Simulation summary

1. a shorted capacitor of polar (Pca21) Hf0.5Zr0.5O2 (111) between Pt(111) electrodes, 6 cation planes thick, ordered alloy, fcc Pt strained to fit the film, abrupt single-domain model, polarization counted from cubic fluorite, polarized from bottom to top, with one O vacancy just above cation plane 1 from the bottom (by its place in the cubic fluorite), on a site that is threefold in the bulk, one per 45 Å², neutral cell, planes counted from the interface that the polarization points away from: r2SCAN+rVV10 (remark: not checked against measurements; an electrode reconstructed; the vacancy moved to another sort of site, and these values are for that one) local cation–anion polar displacement normal to the interface at cation plane 1 0.09 Å, local cation–anion polar displacement normal to the interface at cation plane 2 0.17 Å, local cation–anion polar displacement normal to the interface at cation plane 3 0.18 Å, local cation–anion polar displacement normal to the interface at cation plane 4 0.18 Å, local cation–anion polar displacement normal to the interface at cation plane 5 0.18 Å, local cation–anion polar displacement normal to the interface at cation plane 6 0.24 Å